DFT results

compound, space group, case, method, volume [Å³ per atom]
C1 La2 N1 Ni4 Sb2, C2/m, under uniaxial strain of +0.75% in the [010] direction, DFT (r2SCAN), 17
Zr2Nb3Te4 (zirconium niobium telluride), Cm, -, DFT (r2SCAN), 24